{"compound": "gas-phase reaction Rh(allyl)(CO)2 → Rh(CO)2 + allyl", "method": "CCSD(T)//PBE0-D3(BJ)", "remark": "not checked against measurements; the program warned about an electronic state", "BDE at 298 K [kJ mol⁻¹]": 340.2}